{"compound": "NpAl4", "space_group": "C2/c", "method": "DFT (LDA)", "remark": "not the ground state", "density of states within about 0.4 eV of the Fermi energy [states/eV per atom]": 1.520, "spin polarisation in the vicinity of the Fermi level [%]": 67.23, "max. atomic spin moment m_s [Bohr magnetons]": 3.410}
{"compound": "cubic V6PdSb", "space_group": "Pm-3", "system": "substitutional Pt impurity at the Pd site, 1 in 4", "method": "DFT-PBEsol", "density of states within about 0.4 eV of the Fermi energy [states/eV per atom]": 1.321, "spin polarisation in the vicinity of the Fermi level [%]": 0.03, "max. atomic spin moment m_s [Bohr magnetons]": 0.060}
{"compound": "TaSn3S4Se4", "space_group": "P2/m", "method": "GAM", "density of states within about 0.4 eV of the Fermi energy [states/eV per atom]": 0.172}
{"compound": "tetragonal Ta2NbIr", "space_group": "P4_2/mmc", "method": "HISS", "density of states within about 0.4 eV of the Fermi energy [states/eV per atom]": 0.364}
{"compound": "tetragonal Pt5SiBi", "space_group": "P4/mmm", "system": "neutral Pt on the Bi site, 28-atom cell", "method": "DFT-HSE06", "remark": "doubtful: the average over energy may be far from the value at the Fermi level itself, and can even change the other way", "density of states within about 0.4 eV of the Fermi energy [states/eV per atom]": 0.344}
{"compound": "hexagonal MnFe", "space_group": "P-6m2", "system": "substitutional Cr impurity at the Fe site, 1 in 18", "method": "AM05", "density of states within about 0.4 eV of the Fermi energy [states/eV per atom]": 1.213}
{"compound": "orthorhombic ZrRhPdAu", "space_group": "Pmmm", "system": "substitutional Zn impurity at the Pd site, 1 in 8", "method": "SG4", "density of states within about 0.4 eV of the Fermi energy [states/eV per atom]": 0.573}
{"compound": "tetragonal Y2Co2Zn", "space_group": "P4/mbm", "system": "substitutional Al impurity at the Zn site, 1 in 6", "method": "r2SCAN+rVV10", "density of states within about 0.4 eV of the Fermi energy [states/eV per atom]": 0.818, "spin polarisation in the vicinity of the Fermi level [%]": -34.06, "total spin magnetic moment of the cell [Bohr magnetons]": 12.17, "max. atomic spin moment m_s [Bohr magnetons]": 1.515}
{"compound": "PtNiCuAl3", "space_group": "P3m1", "system": "Ag substituting for Cu, 1 in 6", "method": "HISS", "density of states within about 0.4 eV of the Fermi energy [states/eV per atom]": 0.197}
{"compound": "trigonal MgLaSn", "space_group": "P31m", "system": "neutral Sn vacancy defect (next to 3 La and 6 Mg), 27-atom cell", "method": "optB88-vdW", "density of states within about 0.4 eV of the Fermi energy [states/eV per atom]": 0.741}
{"compound": "fluorite-type PtIn2", "system": "substitutional Ta impurity at the In site, 12.5% Ta", "method": "MS2", "remark": "doubtful: the k-mesh, or the interpolation on it, may be too coarse", "density of states within about 0.4 eV of the Fermi energy [states/eV per atom]": 0.388}
{"compound": "trigonal K2BaTa3O9", "space_group": "P-3m1", "system": "neutral K vacancy defect, 30-atom cell", "method": "rVV10", "density of states within about 0.4 eV of the Fermi energy [states/eV per atom]": 0.124}
{"compound": "trigonal TlMnVBr6", "space_group": "P312", "system": "neutral Br vacancy defect, 27-atom cell", "method": "DFT-PBEsol", "density of states within about 0.4 eV of the Fermi energy [states/eV per atom]": 0.448, "spin polarisation in the vicinity of the Fermi level [%]": 99.99, "total spin magnetic moment of the cell [Bohr magnetons]": 22, "max. atomic spin moment m_s [Bohr magnetons]": 4.414}
{"compound": "tetragonal Ta2Ga", "space_group": "I4/mmm", "method": "DFT-PBEsol", "density of states within about 0.4 eV of the Fermi energy [states/eV per atom]": 0.778}
{"compound": "rhombohedral Ba8Ir4CuAu3", "space_group": "R3m", "method": "DFT-PBEsol", "density of states within about 0.4 eV of the Fermi energy [states/eV per atom]": 0.724, "Ba2IrCu–Ba2IrAu mixing energy (R3m endmembers as reference) [meV atom⁻¹]": 0.101}
{"compound": "β-LiSn", "space_group": "I41/amd", "method": "optB86b-vdW", "density of states within about 0.4 eV of the Fermi energy [states/eV per atom]": 0.277}
{"compound": "rhombohedral Y3Zn2Al7", "space_group": "R-3m", "method": "HSE12s", "remark": "doubtful", "density of states within about 0.4 eV of the Fermi energy [states/eV per atom]": 0.281}
{"compound": "Rh2NiAl3", "space_group": "P4/mmm", "method": "DFT (LDA)", "density of states within about 0.4 eV of the Fermi energy [states/eV per atom]": 0.392}
{"compound": "tetragonal Au7AgGa2Sb2", "space_group": "I4/mmm", "system": "neutral Au vacancy defect (10-fold site), 24-atom cell", "method": "SCAN", "density of states within about 0.4 eV of the Fermi energy [states/eV per atom]": 0.362}
{"compound": "Ca3Mn2CoRu3P6", "space_group": "F222", "method": "DFT-r2SCAN", "density of states within about 0.4 eV of the Fermi energy [states/eV per atom]": 0.516}
{"compound": "VTa4NbC6", "space_group": "P3m1", "system": "neutral Nb vacancy, 48-atom cell", "method": "DFT (LDA)", "density of states within about 0.4 eV of the Fermi energy [states/eV per atom]": 0.331}
{"compound": "Ti7VC4", "space_group": "R3m", "method": "optB88-vdW", "density of states within about 0.4 eV of the Fermi energy [states/eV per atom]": 0.671}
{"compound": "Sr2Pd4Ge3Si", "space_group": "P-4m2", "system": "neutral Sr vacancy, 30-atom cell", "method": "SOGGA", "density of states within about 0.4 eV of the Fermi energy [states/eV per atom]": 0.533}
{"compound": "tetragonal Ir3InAl2", "space_group": "P4/mmm", "system": "neutral Ir on the Al site, 24-atom cell", "method": "r2SCAN-L", "density of states within about 0.4 eV of the Fermi energy [states/eV per atom]": 0.369}